Simulation summary

formula, space group, case, method, remark, result
BeSiAsP, "Cc, #9", Be vacancy (VBe), HSE06, further charges may be stable, (2+/0) transition level above the valence band 0.10 eV; (2+/0) transition level below the conduction band 1.61 eV; (0/-) acceptor level above the valence band 0.51 eV; (0/-) acceptor level below the conduction band 1.20 eV
"amorphous O-La-Si (18.2 at.% La and 18.2 at.% Si, balance O)", -, "interstitial Pt atom (Pt_i), average over sites", r2SCAN, the same calculation in HSE06 failed its lab check; a learned potential made the glass, (4+/3+) transition level above the valence band 0.20 eV; (4+/2+) transition level above the valence band 0.20 eV